| crystal | space group | functional | electronic dielectric permittivity ε$_{el}$ (r2SCAN meta-GGA) |
|---|---|---|---|
| magnesium iodide | Fd$\bar{3}$m | DFT (r2SCAN) | 3.97 |